According to PBEsol on HSE06 geometries, S on C's site next to S on C's site in 4H-SiC [P63mc] (4H polytype, charge +1, spin 1/2, on the hexagonal site of C and the quasi-cubic site of C, about Cs symmetry, nucleus: C with 4 Si at 1.84 to 1.89 Å, 1.86 Å from the atom with the most spin, mean of 2 alike) has an A_iso(¹³C) of 20.7 MHz, a ¹³C anisotropic hyperfine parameter b (A∥ = a + 2b) of 1.27 MHz and a Voronoi spin population of the atom of 0.024 electrons.